{"compound": "layered hexagonal (held flat) GaN with Zn on 16.7% of the cation sites and Hf on 16.7% of the cation sites", "system": "clamped to the wurtzite phase's (0001) plane at -2% biaxial strain, one quasi-random Ga32Zn8Hf8N48 cell", "method": "r²SCAN+rVV10", "average Bader charge per Ga atom [e]": 1.67, "average Bader charge per Zn atom [e]": 1.09, "average Bader charge per Hf atom [e]": 2.35, "average Bader charge per N atom [e]": -1.68}
{"compound": "wurtzite GaN co-doped with Be (8.33% of cation sites) and Hf (8.33% of cation sites)", "system": "fully relaxed, single Ga40Be4Hf4N48 SQS", "method": "r²SCAN+rVV10", "average Bader charge per Ga atom [e]": 1.66, "average Bader charge per Be atom [e]": 1.73, "average Bader charge per Hf atom [e]": 2.32, "average Bader charge per N atom [e]": -1.72}
{"compound": "layered hexagonal (held flat) GaN with Cr on 16.7% of the cation sites", "system": "stress-free, one quasi-random Ga40Cr8N48 cell", "method": "r²SCAN+rVV10", "average Bader charge per Ga atom [e]": 1.71, "average Bader charge per Cr atom [e]": 1.60, "average Bader charge per N atom [e]": -1.69}